Within optB88-vdW, Cu replacing Ni (16-fold site) in cubic ZrNi$_5$ in No. 216 (substituted fraction x = 1/20) (remark: doubtful) is found to have a density of states within about 0.4 eV of the Fermi energy of 0.932 states/eV per atom.
Within GGA-PBE, substitutional Ti in bcc iron (substituted fraction x = 1/32) (remark: doubtful) is found to have a density of states within about 0.4 eV of the Fermi energy of 0.890 states/eV per atom, a spin polarization around the Fermi energy of 28.02 %, a M$_{tot}$ per cell of 65.93 Bohr magnetons and a largest local magnetic moment (spin contribution) of 2.373 Bohr magnetons.
Within SCAN, CsCl-type LiHg is found to have a density of states within about 0.4 eV of the Fermi energy of 0.297 states/eV per atom.
Zr2TaNbN4 in Pmm2 was studied in vdW-DF-C09, where its density of states within about 0.4 eV of the Fermi energy equals 0.346 states/eV per atom.